Simulation summary

* MnGa2Se4 (manganese gallium selenide) (I-42m): r2SCAN meta-GGA electron density of states mass 0.21 m_e, effective density of conduction states at 300 K 2.4e+18 per cm³, distance to the next conduction band of its spin 0.28 eV, hole mass 1.1 m_e, hole density of states mass 4.4 m_e, effective density of valence states at 300 K 2.3e+20 per cm³
* NaEuMnH6 (F-43m): r2SCAN meta-GGA electron density of states mass 1.3 m_e, effective density of conduction states at 300 K 3.5e+19 per cm³, distance to the next conduction band of its spin 0.57 eV, distance to the conduction bottom of the other spin 0.66 eV, hole density of states mass 34 m_e, effective density of valence states at 300 K 4.9e+21 per cm³
* CdIn2NpCl8 (P2/m): r²SCAN+rVV10 electron density of states mass 15 m_e, effective density of conduction states at 300 K 1.5e+21 per cm³, distance to the next conduction band of its spin 0.00 eV, hole mass 2.2 m_e, hole density of states mass 2.8 m_e, effective density of valence states at 300 K 1.1e+20 per cm³
* Ca3NF3 (Pm-3m): r2SCAN meta-GGA electron density of states mass 0.51 m_e, effective density of conduction states at 300 K 9e+18 per cm³, distance to the next conduction band 0.17 eV, hole mass 0.82 m_e, hole density of states mass 1.9 m_e, effective density of valence states at 300 K 6.5e+19 per cm³